Simulation summary

Task: estimate the r2SCAN+rVV10 with HSE06 band edges result for I4/mmm In(001) on R-3 BaSnF6(10-10) (remark: this method failed a lab check: a barrier's change between two metals on one substrate).
Answer: barrier height ΦBn 0.52 eV and barrier height ΦBp 7.23 eV

Task: estimate the r2SCAN with HSE06 band edges result for YB2/ZnO(10-10) (remark: this method failed its lab check).
Answer: barrier height ΦBn -0.38 eV and barrier height ΦBp 2.88 eV

Q: What does r2SCAN+rVV10 give for Fm-3m Ir(111) on P63/mmc BN(0001)?
A: The shortest film–substrate distance is 3.30 Å and the interface dipole potential is 1.02 eV.

Q: What does r2SCAN+rVV10 give for an InP(110)/ZnTe(110) stack (remark: this method missed its lab check)?
A: The CBM of InP relative to ZnTe is -0.97 eV.